DFT results

According to HSE12s, FeCoMn in Pnma, No. 62 (uniaxial strain ∥ [010]: -1%) has a calculated band gap of 0.00 eV.
According to PBEsol, Lu₈O₈H₇F in R3m, No. 160 has a volume of 11.6 Å³/atom.
At the BEEF-vdW level, TiTa₂VS₈ in P2/m, No. 10 shows a volume of 20.9 Å³/atom.
At the mTASK level, C₆H₁₄N₈NiO₂ in P2₁/c, No. 14 shows a me* of 2.04 m₀.
At the r2SCAN level, BaSrZrS₄ in P2₁/m, No. 11 shows a calculated band gap of 2.76 eV.
According to MS-B86bl, TaTiCo₃Cu in R3m, No. 160 (under uniaxial strain of +2.4% in the [0001] direction, other dimensions fixed) has a density of states within about 0.2 eV of the Fermi energy of 1.175 states/eV per atom.
At the r2SCAN level, HfAuF6 in R-3 shows a calculated band gap of 0.00 eV.
According to r2SCAN+D3(BJ), C₇H₅I₂NO₂ in P1̄, No. 2 has a ΔEf of -0.16 eV/atom.
At the PBEsol level, LaLuV2O8 in I-4m2 (-2.4% biaxial strain in the (100) plane) (remark: doubtful) shows a harmonic average of the effective mass of holes over crystal directions of 1.431 m₀.
According to PBEsol+U, CrHfF₆ in I4/mmm, No. 139 (AFM, alternating (001) planes) has a largest local magnetic moment (spin contribution) of 3.750 μ_B.
According to PET-OMat-S (machine-learned potential), ZrCo6Pb4Si2 in P-6m2 has a lowest ω_opt(Γ) (< 0 if imaginary) of -69.76 cm⁻¹.
According to r2SCAN+D3(BJ), BiAsOS₂ in P4/nmm, No. 129 has a ΔEf of -0.64 eV/atom.
At the PBEsol+SOC level, Si in I4/mmm, No. 139 (remark: doubtful) shows an average electron speed at the Fermi level of 17.34 10⁵ m/s.
According to r2SCAN, a 2D sheet of Sb₂SeS₂ has a harmonic average of the effective mass of holes over crystal directions of 0.786 m₀.
At the TM level, LiNi5 in R32 (no spin) (remark: doubtful: it includes the strain energy of another functional's geometry) shows an E − E(FM start) of 48.64 meV per Ni atom.
At the PET-OMat-S (machine-learned potential) level, Hf₄GaS₈ in F4̄3m, No. 216 shows a bulk elastic modulus of 40 GPa.
At the LDA level, La₂Pt₃Hg₃ in Amm2, No. 38 shows a ΔEf of -0.67 eV/atom.
At the r2SCANh level, MgGa₂SnN₄ in Pmm2, No. 25 (remark: doubtful: the k-mesh, or the interpolation on it, may be too coarse) shows a R at 589 nm of 17.69 %, a n(589 nm) of 2.448 and a k (589 nm) of 0.086.
According to PBEsol, a 2D sheet of BiSbTe₃ has an E_vac − E_VBM of 5.13 eV.
According to PBEsol, Zr₃Pd₂PtIn₃ in P6̄2m, No. 189 has a bulk elastic modulus of 142 GPa.
According to mBEEF, CdPbCl₆ in R3̄, No. 148 has a ΔEf of -0.92 eV/atom.
At the r2SCAN+D3(BJ) level, SbGaSeTe₂ in R3m, No. 160 (external pressure of 2 GPa) shows a volume of 26.6 Å³/atom.
According to PBEsol+SOC, Ni₄Ag₃ in I4/mmm, No. 139 has a magnetization M of 0.29 μ_B/atom.
At the r2SCAN level, CuNbS₃ in C2/m, No. 12 shows a mass density of 4.077 g/cc, an average nearest-neighbor distance of 2.217 Å, a cell length a of 11.87 Å, a b-axis length of 10.53 Å, a c lattice constant of 6.689 Å and an interaxial angle β in the conventional cell of 99.98 °.